DFT results

Within r²SCAN+U, Ti4Ca4O11 (P1) is found to have a largest spin moment within a sphere of 0.69 μB.
Within r2SCAN, Zn3CoZr4 (P4/mmm) is found to have a resistivity times mean free path along worst axis of 82.1 ×10⁻¹⁶ Ω m².